Sc3InGa2N6 [Cm] | PBEsol | minimum first-shell distance around Ga: 2.124 Å | largest Ga–ligand distance in the first coordination shell: 2.177 Å
YScGaN3 [No. 8] | PBEsol | minimum first-shell distance around Ga: 2.005 Å | largest Ga–ligand distance in the first coordination shell: 2.465 Å
In2Ga2SbBi3 [Pm] | PBEsol | minimum first-shell distance around Ga: 2.898 Å | largest Ga–ligand distance in the first coordination shell: 3.009 Å
ScGaSi2O7 [No. 5] | PBEsol | minimum first-shell distance around Ga: 1.971 Å | largest Ga–ligand distance in the first coordination shell: 2.055 Å
Ga6PAs5 [Cm] | PBE | minimum first-shell distance around Ga: 2.404 Å | largest Ga–ligand distance in the first coordination shell: 2.497 Å
Ga3AlO6 [Cm] | PBEsol | minimum first-shell distance around Ga: 1.834 Å | largest Ga–ligand distance in the first coordination shell: 2.068 Å
LiGaW2O8 [No. 13] | PBEsol | minimum first-shell distance around Ga: 1.922 Å | largest Ga–ligand distance in the first coordination shell: 2.090 Å